Computed values

Within r²SCAN, an In atom (with a share of the trapped electrons; neighbours O at 2.10, 2.23, 2.25, 2.36 and 2.44 Å; nearest metal In at 2.79 Å; 5.1 Å from the defect) at interstitial H (charge -1; as a hydroxyl; nearest metals Zn at 2.4 Å, Ga at 2.5 Å, Ga at 2.5 Å, In at 2.7 Å and Zn at 3.2 Å) in amorphous InGaZnO4 (remark: not checked against measurements; a learned potential made the glass; metals trap two of the electrons, and in HSE06 such forms are almost never as stable as charge +1; includes a lasting rearrangement of the glass; without the cell's charged background, about 0.2 eV higher per unit of positive charge; with the core hole its sign may differ) is found to have an initial-state In 1s binding-energy shift (relative to its element's mean in the defect-free film) of 0.14 eV and an initial-state In 1s binding-energy shift (relative to the same atom without the defect) of 0.22 eV.
Within r²SCAN, an In atom (bonded to 6 O; 3.80 Å from the defect) at an O vacancy (charge +2; the missing O was bonded to 1 In and 2 Ga; nearest metals Ga at 1.7 Å, Ga at 1.9 Å, In at 2.2 Å, In at 3.2 Å and Ga at 3.5 Å) in a-InGaO (In:Ga = 1:2) (remark: not checked against measurements; a learned potential made the glass; without the cell's charged background, about 0.2 eV higher per unit of positive charge; with the core hole its sign may differ) is found to have an initial-state In 1s binding-energy shift (relative to its element's mean in the defect-free film) of -0.34 eV and an initial-state In 1s binding-energy shift (relative to the same atom without the defect) of 0.17 eV.
An In atom (bonded to 4 O and 1 H; to 5 O without the defect; 2.25 Å from the defect) at an O vacancy holding one H (charge +1; as H on metal; the missing O was bonded to 3 In; nearest metals In at 2.1 Å, In at 2.3 Å, In at 2.4 Å, In at 2.9 Å and Zn at 3.2 Å) in non-crystalline In–Ga–Zn oxide with [In]:[Ga]:[Zn] = 10:1:1 was studied in r²SCAN (remark: not checked against measurements; a learned potential made the glass; without the cell's charged background, about 0.2 eV higher per unit of positive charge; with the core hole its sign may differ), where its initial-state In 1s binding-energy shift (relative to its element's mean in the defect-free film) equals 0.42 eV and its initial-state In 1s binding-energy shift (relative to the same atom without the defect) equals 0.28 eV.
Within r²SCAN, an In atom (bonded to 5 O and 1 H; to 6 O without the defect; 2.00 Å from the defect) at an O vacancy holding one H (charge +1; as H on metal; the missing O was bonded to 3 In; nearest metals In at 2.0 Å, In at 2.1 Å, In at 2.8 Å, In at 3.3 Å and In at 3.7 Å) in a-InZnO (In:Zn = 2:1) (remark: not checked against measurements; a learned potential made the glass; without the cell's charged background, about 0.2 eV higher per unit of positive charge; with the core hole its sign may differ) is found to have an initial-state In 1s binding-energy shift (relative to its element's mean in the defect-free film) of 0.72 eV and an initial-state In 1s binding-energy shift (relative to the same atom without the defect) of 0.34 eV.
An In atom (bonded to 5 O; 3.15 Å from the defect) at interstitial H (charge -1; as a hydroxyl; nearest metals In at 2.5 Å, Zn at 2.7 Å, In at 2.7 Å, In at 2.8 Å and In at 3.1 Å) in non-crystalline In–Ga–Zn oxide with [In]:[Ga]:[Zn] = 3:1:1 was studied in r²SCAN (remark: not checked against measurements; a learned potential made the glass; it may ionize in a larger cell; metals trap two of the electrons, and in HSE06 such forms are almost never as stable as charge +1; includes a lasting rearrangement of the glass; without the cell's charged background, about 0.2 eV higher per unit of positive charge; with the core hole its sign may differ), where its initial-state In 1s binding-energy shift (relative to its element's mean in the defect-free film) equals -0.11 eV and its initial-state In 1s binding-energy shift (relative to the same atom without the defect) equals 0.07 eV.
Within r²SCAN, an In atom (bonded to 6 O; 3.13 Å from the defect) at interstitial H (charge -1; as a hydroxyl; nearest metals Zn at 2.3 Å, Zn at 2.3 Å, Zn at 2.5 Å, In at 2.7 Å and In at 3.1 Å) in non-crystalline In–Ga–Zn oxide with [In]:[Ga]:[Zn] = 4:2:3 (remark: not checked against measurements; a learned potential made the glass; it may ionize in a larger cell; metals trap two of the electrons, and in HSE06 such forms are almost never as stable as charge +1; without the cell's charged background, about 0.2 eV higher per unit of positive charge; with the core hole its sign may differ) is found to have an initial-state In 1s binding-energy shift (relative to its element's mean in the defect-free film) of -0.95 eV and an initial-state In 1s binding-energy shift (relative to the same atom without the defect) of -0.64 eV.
Within r²SCAN, an In atom (bonded to 6 O; 3.63 Å from the defect) at an O vacancy holding two H (charge +2; as one H on metal and a hydroxyl; the missing O was bonded to 1 In and 2 Zn; nearest metals Zn at 1.9 Å, In at 2.2 Å, Zn at 2.4 Å, In at 3.1 Å and Zn at 3.6 Å) in non-crystalline In–Ga–Zn oxide with [In]:[Ga]:[Zn] = 2:1:3 (remark: not checked against measurements; a learned potential made the glass; without the cell's charged background, about 0.2 eV higher per unit of positive charge; with the core hole its sign may differ) is found to have an initial-state In 1s binding-energy shift (relative to its element's mean in the defect-free film) of 0.06 eV and an initial-state In 1s binding-energy shift (relative to the same atom without the defect) of 0.16 eV.
An In atom (bonded to 6 O; 2.98 Å from the defect) at interstitial H (charge +1; as a hydroxyl; nearest metals Zn at 2.5 Å, Ga at 2.5 Å, In at 2.6 Å, Ga at 2.7 Å and In at 2.8 Å) in amorphous In-Ga-Zn oxide (In:Ga:Zn = 2:1:1) was studied in r²SCAN (remark: not checked against measurements; a learned potential made the glass; without the cell's charged background, about 0.2 eV higher per unit of positive charge; with the core hole its sign may differ), where its initial-state In 1s binding-energy shift (relative to its element's mean in the defect-free film) equals 0.07 eV and its initial-state In 1s binding-energy shift (relative to the same atom without the defect) equals -0.12 eV.